First-principles data

amorphous In-Zn mixed oxide with a molar In-to-Zn ratio of 5:1, O atom (neighbours Zn at 2.00 Å (which has 4 O), In at 2.14 Å (5 O), In at 2.19 Å (5 O), In at 2.23 Å (7 O)), undefected host, quenched structure no. 3, broadening width 1 eV, energies corrected to reproduce the experimental peak in ZnO; LAK with a full core hole on r²SCAN geometries (remark: not checked against measurements; a learned potential made the glass); X-ray absorption cross-section σ at O K-edge peak 1 of 3: 1.07 Mb; O K-edge XAS peak cross-section (peak 2 of 3): 0.79 Mb; oxygen K-edge X-ray absorption cross section at peak 3 of 3: 0.41 Mb
amorphous In-Ga mixed oxide with a molar In-to-Ga ratio of 1:5, O atom (of a hydroxyl; neighbours Ga at 1.89 Å (which has 4 O), Ga at 1.90 Å (4 O); H at 1.018 Å; 1.02 Å from the defect) at interstitial H (charge +1; as a hydroxyl; nearest metals Ga at 2.3 Å, Ga at 2.5 Å, Ga at 2.6 Å, Ga at 3.0 Å and Ga at 3.2 Å), 1 eV broadening, energies calibrated against the measured ZnO peak; r²SCAN with a full core hole (remark: not checked against measurements; a learned potential made the glass); height of the only peak in the O K-edge absorption cross-section: 1.85 Mb
amorphous Ga-Zn oxide (Ga:Zn = 1:1), O atom (neighbours Ga at 1.83 Å (which has 4 O), Ga at 1.94 Å (5 O), Ga at 2.00 Å (5 O)), defect-free, quenched sample 1, 1 eV broadening, energy scale calibrated to ZnO's measured peak; r²SCAN with a full core hole (remark: not checked against measurements; a learned potential made the glass); X-ray absorption cross-section σ at O K-edge peak 1 of 3: 1.52 Mb; O K-edge XAS peak cross-section (peak 2 of 3): 0.79 Mb; oxygen K-edge X-ray absorption cross section at peak 3 of 3: 0.50 Mb
amorphous oxide with a metal composition of In:Ga:Zn = 1:4:1, O atom (neighbours Ga at 1.91 Å (which has 5 O), Ga at 1.97 Å (6 O), Ga at 2.02 Å (5 O), Zn at 2.17 Å (5 O)), undefected host, quenched structure no. 7, broadening width 1 eV, energies corrected to reproduce the experimental peak in ZnO; r²SCAN with a full core hole (remark: not checked against measurements; a learned potential made the glass); X-ray absorption cross-section σ at O K-edge peak 1 of 2: 0.87 Mb; O K-edge XAS peak cross-section (peak 2 of 2): 1.30 Mb
InGaZnO4 (amorphous, low density, 5.53 g/cm³), O atom (of a hydroxyl; neighbours Ga at 1.90 Å (which has 5 O), Zn at 2.10 Å (4 O), Zn at 2.13 Å (4 O); H at 0.993 Å; 0.99 Å from the defect) at interstitial H (charge +1; as a hydroxyl; nearest metals Ga at 2.3 Å, Zn at 2.4 Å, Zn at 2.5 Å, Zn at 2.5 Å and Ga at 2.9 Å), 1 eV broadening, energies calibrated against the measured ZnO peak; LAK with a full core hole on r²SCAN geometries (remark: not checked against measurements; a learned potential made the glass); height of the only peak in the O K-edge absorption cross-section: 1.62 Mb
amorphous oxide with a metal composition of In:Ga:Zn = 1:2:1, O atom (neighbours Ga at 1.82 Å (which has 4 O), Zn at 2.03 Å (4 O), In at 2.11 Å (6 O)), undefected host, quenched structure no. 8, broadening width 1 eV, energies corrected to reproduce the experimental peak in ZnO; r²SCAN with half a core hole (remark: not checked against measurements; a learned potential made the glass); X-ray absorption cross-section σ at O K-edge peak 1 of 3: 0.89 Mb; O K-edge XAS peak cross-section (peak 2 of 3): 1.09 Mb; oxygen K-edge X-ray absorption cross section at peak 3 of 3: 0.54 Mb
amorphous oxide with a metal composition of In:Ga:Zn = 3:2:1, O atom (neighbours Ga at 1.89 Å (which has 4 O), In at 2.22 Å (6 O), Zn at 2.25 Å (5 O), In at 2.46 Å (6 O), In at 2.54 Å (4 O); 3.01 Å from the defect) at an O vacancy (charge 0; the missing O was bonded to 1 In, 1 Ga and 1 Zn; nearest metals In at 1.8 Å, Ga at 2.5 Å, Zn at 2.6 Å, Zn at 2.7 Å and In at 3.3 Å), 1 eV broadening, energies calibrated against the measured ZnO peak; r²SCAN with half a core hole (remark: not checked against measurements; a learned potential made the glass; it may ionize in a larger cell); X-ray absorption cross-section σ at O K-edge peak 1 of 3: 0.90 Mb; O K-edge XAS peak cross-section (peak 2 of 3): 1.03 Mb; oxygen K-edge X-ray absorption cross section at peak 3 of 3: 0.73 Mb
amorphous Ga-Zn mixed oxide with a molar Ga-to-Zn ratio of 5:1, O atom (neighbours Ga at 1.83 Å (which has 4 O), Ga at 1.95 Å (5 O), Zn at 2.07 Å (4 O)), undefected host, quenched structure no. 3, broadening width 1 eV, energies corrected to reproduce the experimental peak in ZnO; r²SCAN with a full core hole (remark: not checked against measurements; a learned potential made the glass); X-ray absorption cross-section σ at O K-edge peak 1 of 3: 1.27 Mb; O K-edge XAS peak cross-section (peak 2 of 3): 0.83 Mb; oxygen K-edge X-ray absorption cross section at peak 3 of 3: 0.62 Mb
amorphous In-Zn mixed oxide with a molar In-to-Zn ratio of 2:1, O atom (of a hydroxyl; neighbours Zn at 2.12 Å (which has 4 O), In at 2.13 Å (5 O), In at 2.25 Å (6 O); H at 1.023 Å; 1.02 Å from the defect) at interstitial H (charge +1; as a hydroxyl; nearest metals In at 2.6 Å, In at 2.7 Å, In at 2.7 Å, Zn at 2.8 Å and In at 2.9 Å), 1 eV broadening, energies calibrated against the measured ZnO peak; r²SCAN with half a core hole (remark: not checked against measurements; a learned potential made the glass; includes a lasting rearrangement of the glass); X-ray absorption cross-section σ at O K-edge peak 1 of 2: 0.94 Mb; O K-edge XAS peak cross-section (peak 2 of 2): 1.20 Mb
amorphous In-Ga-Zn oxide (In:Ga:Zn = 2:2:1), O atom (neighbours Ga at 1.95 Å (which has 5 O), Ga at 2.05 Å (5 O), In at 2.19 Å (5 O), In at 2.29 Å (6 O)), defect-free, quenched sample 7, 1 eV broadening, energy scale calibrated to ZnO's measured peak; r²SCAN with a full core hole (remark: not checked against measurements; a learned potential made the glass); X-ray absorption cross-section σ at O K-edge peak 1 of 3: 1.25 Mb; O K-edge XAS peak cross-section (peak 2 of 3): 0.71 Mb; oxygen K-edge X-ray absorption cross section at peak 3 of 3: 0.62 Mb
amorphous Ga-Zn mixed oxide with a molar Ga-to-Zn ratio of 1:2, O atom (neighbours Ga at 1.83 Å (which has 4 O), Ga at 1.87 Å (4 O), Zn at 2.03 Å (4 O)), undefected host, quenched structure no. 6, broadening width 1 eV, energies corrected to reproduce the experimental peak in ZnO; r²SCAN with half a core hole (remark: not checked against measurements; a learned potential made the glass); X-ray absorption cross-section σ at O K-edge peak 1 of 2: 1.39 Mb; O K-edge XAS peak cross-section (peak 2 of 2): 0.51 Mb
amorphous In-Ga-Zn oxide (In:Ga:Zn = 4:1:1), O atom (neighbours Ga at 1.84 Å (which has 5 O), In at 2.09 Å (5 O), In at 2.17 Å (6 O)), defect-free, quenched sample 6, 1 eV broadening, energy scale calibrated to ZnO's measured peak; r²SCAN with a full core hole (remark: not checked against measurements; a learned potential made the glass); X-ray absorption cross-section σ at O K-edge peak 1 of 2: 1.21 Mb; O K-edge XAS peak cross-section (peak 2 of 2): 0.75 Mb
amorphous oxide with a metal composition of In:Ga:Zn = 2:3:1, O atom (neighbours Ga at 1.84 Å (which has 4 O), Ga at 1.84 Å (5 O), In at 2.21 Å (6 O)), undefected host, quenched structure no. 2, broadening width 1 eV, energies corrected to reproduce the experimental peak in ZnO; LAK with a full core hole on r²SCAN geometries (remark: not checked against measurements; a learned potential made the glass); X-ray absorption cross-section σ at O K-edge peak 1 of 3: 1.20 Mb; O K-edge XAS peak cross-section (peak 2 of 3): 0.80 Mb; oxygen K-edge X-ray absorption cross section at peak 3 of 3: 0.78 Mb
amorphous In-Ga mixed oxide with a molar In-to-Ga ratio of 3:1, O atom (neighbours Ga at 1.93 Å (which has 4 O), In at 2.13 Å (5 O), In at 2.27 Å (6 O), In at 2.29 Å (6 O)), undefected host, quenched structure no. 5, broadening width 1 eV, energies corrected to reproduce the experimental peak in ZnO; r²SCAN with a full core hole (remark: not checked against measurements; a learned potential made the glass); X-ray absorption cross-section σ at O K-edge peak 1 of 2: 1.13 Mb; O K-edge XAS peak cross-section (peak 2 of 2): 0.97 Mb